Computed values

RPBE on rescaled r2SCAN geometries gives the F–vacancy complex in tungsten (W) (#223) (the lowest of the inequivalent W sites, vacancies in equilibrium, under 1 bar of F2, if no compound forms) (remark: not checked against measurements) a base-10 logarithm of the solid solubility of fluorine at 100 °C in atoms per matrix atom of -40.4, a base-10 logarithm of the solid solubility of fluorine at 400 °C in atoms per matrix atom of -24.0 and a base-10 logarithm of the solid solubility of fluorine at 800 °C in atoms per matrix atom of -16.3.
DFT (PBEsol) predicts that titanium solute at the Σ9 (114)[1-10] coincidence-site-lattice symmetric tilt boundary in bcc molybdenum (solute coverage of one atom per 0.84 nm²) (remark: only its sign in r2SCAN was checked against measurements) has a solute-induced change in the work of separation per solute atom in the Rice-Wang model, lowest-energy site on either fracture surface (negative = embrittling) of 0.05 eV.
B2GP-PLYP-D3(BJ)//ωB97X-D3(BJ) gives the gas-phase electron-impact dissociative ionization PtBr₄ + e⁻ → Br⁺ + PtBr₃ + 2e⁻ (remark: not checked against measurements; a ground state's spin is unsure) a 0 K thermochemical limit for the reaction of 13.42 eV.
PBEsol on r2SCAN+rVV10 geometries predicts that substitutional Mg on the Zn site at the 180° domain wall lying in the (10-10) plane of wurtzite ZnO (zigzag IDB* wall, defect charge q = 0, A_wall = 101 Å² per defect, flat-wall switching path) (remark: not checked against measurements) has a barrier to the wall stepping through the defect in the more favorable direction of 1.476 eV, a barrier to the wall stepping through the defect in the less favourable direction of 1.482 eV, an overall activation energy for the domain wall to cross the defect, easier direction of 1.476 eV, an Ea for domain-wall motion past the defect (overall, hard direction) of 1.482 eV and a DW migration barrier, defect-free, same wall area of 1.460 eV.
PBE0-D3(BJ)//ωB97X-D3(BJ) predicts that the gas-phase dissociative ionization e⁻ + HfMeCl → HfMe + Cl⁺ + 2 e⁻ (remark: not checked against measurements) has a 0 K thermochemical limit for the reaction of 18.17 eV.
LAK on r2SCAN geometries gives an O atom (bonded to 3 In and 1 Zn; 2.79 Å from the defect) at interstitial H (charge -1; as H on metal; nearest metals Zn at 1.6 Å, Ga at 1.8 Å, In at 3.0 Å, In at 3.2 Å and Zn at 3.3 Å) in amorphous In-Ga-Zn-O (In:Ga:Zn = 2:1:1) (remark: such values missed their lab check; a learned potential made the glass; usually not the lowest form at this charge) a C_Q(¹⁷O) of 2.61 MHz.
HSE06 on r2SCAN geometries gives an H atom (neighbours In at 1.92 Å (which has 5 O), In at 1.98 Å (5 O); nearest O at 2.46 and 2.51 Å) at interstitial H (charge -1; as H on metal; nearest metals In at 1.9 Å, In at 2.0 Å, Ga at 2.8 Å, Ga at 3.0 Å and In at 3.1 Å) in amorphous In-Ga-Zn oxide (In:Ga:Zn = 10:1:1) (remark: such values missed their lab check, which had only other elements; a learned potential made the glass; usually not the lowest form at this charge) a NQCC C_Q for ²H of 0.032 MHz and a quadrupolar asymmetry of 0.86.
r2SCAN + T-matrix and Boltzmann transport predicts that tin substituting for silicon in 4H-silicon carbide (#186) (4H structure, h site of the Si sublattice, 1 × 10^20 charge-neutral defects per cm³) (remark: this method missed its lab check) has an average rate of phonon scattering by defects at 2 THz from bond-stiffness changes alone of 0.016 ns⁻¹, an average rate of phonon scattering by defects at 3 THz from bond-stiffness changes alone of 0.10 ns⁻¹, an average rate of phonon scattering by defects at 4 THz from bond-stiffness changes alone of 0.43 ns⁻¹, an average rate of phonon scattering by defects at 6 THz from bond-stiffness changes alone of 5.0 ns⁻¹, an average rate of phonon scattering by defects at 8 THz from bond-stiffness changes alone of 47 ns⁻¹ and an average rate of phonon scattering by defects at 12 THz from bond-stiffness changes alone of 23 ns⁻¹.
DFT-LDA predicts that a bilayer of MoSSe (Se-Mo-S from the bottom) on MoSSe (S-Mo-Se from the bottom) sliding from AbA BcB to AbA CaC stacking (stacking listed bottom to top, anions in uppercase) (remark: not checked against measurements; the LDA lacks long-range dispersion) has an interlayer cohesive energy of 12.32 meV Å⁻².
a collision-limit estimate on ωB97M-V//PBE0-D3(BJ) predicts that the gas-phase reaction [Zn(NHtBu)2]2 → 2 Zn(NHtBu)2 (remark: not checked against measurements) has a common logarithm of an upper bound on the high-pressure-limit rate constant in s⁻¹ at 200 °C of 3.7, a common logarithm of an upper bound on the high-pressure-limit rate constant in s⁻¹ at 300 °C of 6.8 and a common logarithm of an upper bound on the high-pressure-limit rate constant in s⁻¹ at 400 °C of 9.0.
r2SCAN+rVV10//rev-vdW-DF2 predicts that the reaction Pt(cyclo[CH2CH2CHCHCH2CHCHCH])(CH3)2* → Pt(CH3)2* + cyclo[CH2CH2CHCHCH2CHCHCH]* on Si-terminated PtSi(011) (axes b < a < c) (remark: this method puts whole depositions too far uphill; a pose with a barely broken bond is lower; the surface itself rearranges) has a ΔE of reaction with adsorbates at infinite separation of -1.10 eV.
HISS + transition-state theory with r2SCAN prefactors gives an O vacancy holding one H in amorphous In-Ga-Zn oxide (In:Ga:Zn = 1:1:4) (mean over sites) (remark: a learned potential made the glass; not checked against measurements; in r2SCAN it would probably ionise first at some sites) a log₁₀ Γ (Γ in s⁻¹), minimum-barrier hop from metal-bonded H to hydroxyl, charge +1, T = 100 °C of -7.5, a log₁₀ Γ (Γ in s⁻¹), minimum-barrier hop from metal-bonded H to hydroxyl, charge +1, T = 250 °C of -1.6 and a log₁₀ Γ (Γ in s⁻¹), minimum-barrier hop from metal-bonded H to hydroxyl, charge +1, T = 400 °C of 1.7.
r2SCAN on r2SCAN+rVV10 geometries predicts that a Si atom (bonded to 3 N and C) of gaseous tris(dimethylamino)(methyl)silane (SiMe(NMe2)3) (isolated molecule) has a ground-state QTAIM charge of Si of 3.02 e and a final-state Bader charge of Si, including the core-hole charge of 2.79 e.
HSE06-D3(BJ)//r2SCAN+rVV10 gives the etch step (*Si)GeF3 + HF(g) + H2O(g) → *SiH + GeF4(g) + H2O(g) (HF breaking the last Ge-Si back bond, with H2O as the proton's relay; once the site has reacted with 2 HF) on Si0.5Ge0.5(100)-(2×1), with one H on each dimer atom (at a site where one Ge atom starts bonded to F at 1.72, F at 1.74, F at 1.74, Si at 2.39 Å, 1.22 nm² cell) (remark: r2SCAN+rVV10 missed its lab check on barriers; one random arrangement of the alloy) a ΔE‡ relative to the adsorbed state of 2.23 eV, an energy of the TS referenced to the separated reactants of 1.47 eV and a transition-state energy relative to the adsorbed products of 1.04 eV.
r2SCAN + spin-orbit coupling + a Boltzmann size-effect model predicts that B19 AuCd (Pmma) (averaged over orientations, single crystal with fully diffuse surfaces) (remark: not checked against measurements; its bulk resistivity comes from a calculation that missed its lab check) has a thin-film resistivity at 295 K and 5 nm thickness of 18.6 micro-ohm cm, a thin-film resistivity at 295 K and 10 nm thickness of 14.2 micro-ohm cm, a thin-film resistivity at 295 K and 20 nm thickness of 11.8 micro-ohm cm and a thin-film resistivity at 295 K and 50 nm thickness of 10.4 micro-ohm cm.
r2SCAN+rVV10 predicts that hexafluoroacetylacetone (enol) adsorbed on a free sheet of graphene (associative (non-dissociative) adsorption at 0.77 nm⁻²) has a minimum nonbonded F(ads)···C(surf) distance of 3.04 angstrom.
r2SCAN+rVV10 gives aluminum (110) surface, bare before adsorption, with 8.9 × 10¹⁴ N atoms/cm² adsorbed (surface area of 0.90 nm² per cell) (remark: a rebuilt layer, which a real surface needn't reach) a pre-modification mean Bader charge of surface Al that becomes bonded to 1 added N of 0.06 e, a mean Al–Al back-bond length before modification, for back bonds that stay intact, surface Al bonded to 1 of the added N of 2.822 angstrom and a post-modification average Al–Al back-bond distance (unbroken bonds) at surface Al sites with 1 added N of 2.831 angstrom.
r2SCAN meta-GGA gives InAs (F-43m) with Zn on 3.7% of the In sites (6.6×10²⁰ cm⁻³) (periodic array of neutral dopants, at the undoped r2SCAN+rVV10 lattice, no spin-orbit coupling) (remark: the same calculation in HSE06 missed its lab check) a band-filling shift of the absorption edge for as many holes in the rigid bands of the dopant-free host of 0.431 eV, a rigid-band m*_opt of the dopant-free host at matched hole concentration of 0.478 m0 and an unscreened intraband plasma energy ħω_p of the dopant-free host with the Fermi level rigidly shifted to the same hole density of 1.38 eV.
r2SCAN on HSE06 geometries gives titanium at an interstitial site in monoclinic hafnia (charge +3, spin 1/2, about C1 symmetry, nucleus: Hf with 7 O at 2.02 to 2.27 Å and 1 Ti at 2.69 Å, 2.69 Å from the atom with the most spin) a net unpaired spin inside the atomic Voronoi polyhedron of 0.045 electrons.
ωB97M-V//ωB97X-D3(BJ) predicts that the gas-phase electron-impact dissociative ionization MoHCl₂ + e⁻ → Cl⁺ + MoHCl + 2e⁻ (remark: not checked against measurements) has a 0 K thermochemical limit for the reaction of 16.92 eV.
HSE06 hybrid DFT predicts that interstitial As in diamond cubic Si (Fd-3m) (in the lowest form on its migration path) (remark: the same calculation in r2SCAN missed its lab check) has a V_rel (q = -1, EF = VBM) of 18.0 Å3 and a charge-state -1 relaxation volume, Fermi level pinned to the conduction band edge of 20.9 Å3.
ωB97M-V//ωB97X-D3(BJ) predicts that gaseous MoO2I2 (name: diiododioxomolybdenum) (remark: not checked against measurements; unsure, as CCSD(T) disagrees; probably a little low, as the bonds to iodine come out too short) has a vertical detachment energy (VDE) of the anion of 3.39 eV.
r2SCAN meta-GGA predicts that a freestanding 2.2 nm thick membrane with (111) surface orientation, made of rhodium metal (Rh) (#225) (10-layer slab at 300 K, current in the [10-1] direction, from site projections within atomic spheres) (remark: magnetic here, unlike the bulk, perhaps spuriously; functionals differ widely on its moments) has a G_layer/G_total (ballistic, layer 1 from the top) of 11.0 %, a G_layer/G_total (ballistic, layer 2 from the top) of 10.4 %, a G_layer/G_total (ballistic, layer 3 from the top) of 9.1 %, a G_layer/G_total (ballistic, layer 4 from the top) of 9.5 % and a G_layer/G_total (ballistic, layer 5 from the top) of 10.0 %.
transition-state theory on PBE0-D3(BJ) predicts that the gas-phase reaction S(OtBu)2 → S(OH)(OtBu) + Me2C=CH2 (remark: not checked against measurements) has a log10 k_uni (s⁻¹) in the high-pressure limit at 200 °C of -7.6, a log10 k_uni (s⁻¹) in the high-pressure limit at 300 °C of -3.8 and a log10 k_uni (s⁻¹) in the high-pressure limit at 400 °C of -1.1.